Calculated properties

Within PBEsol, the Pt_Si^× defect in Pt4GeSi (C2/m, No. 12) (supercell of 24 atoms) is found to have a density of states N(E) averaged over approximately E_F ± 0.4 eV of 0.388 states/eV per atom. The Al_Si defect in titanium ruthenium silicide TiRuSi (Pnma, No. 62) (12.5% Al-doped) was studied in PBE (remark: doubtful: the average over energy may be far from the value at the Fermi level itself, and can even change the other way), where its density of states N(E) averaged over approximately E_F ± 0.4 eV equals 0.600 states/eV per atom. WTaSe2Te2 (P3m1, No. 156) was studied in optB88-vdW, where its density of states N(E) averaged over approximately E_F ± 0.4 eV equals 0.418 states/eV per atom. the strontium nitride SrN2 (I4/mmm, No. 139) was studied in r2SCAN+D3(BJ), where its density of states N(E) averaged over approximately E_F ± 0.4 eV equals 0.515 states/eV per atom.